At the HSE06 level, BiCrNbO$_6$ (No. 35) shows a maximum absolute site-projected moment within Cr spheres of 2.45 Bohr magnetons.
At the r²SCAN level, Y$_2$Rh$_2$Zn (No. 71) shows a volume of 19.8 Å³/atom.